{"compound": "AsIn", "space_group": "F-43m", "system": "one-dimensional strain normal to (110), laterally clamped", "method": "DFT (r2SCAN)", "length of the most stretched In–As bond at 0% tensile strain [Å]": 2.646, "length of the most stretched In–As bond at 1.2% tensile strain [Å]": 2.660, "length of the most stretched In–As bond at 3% tensile strain [Å]": 2.684, "length of the most stretched In–As bond at 6% tensile strain [Å]": 2.725, "length of the most stretched In–As bond at 9% tensile strain [Å]": 2.771, "length of the most stretched In–As bond at 12% tensile strain [Å]": 2.821}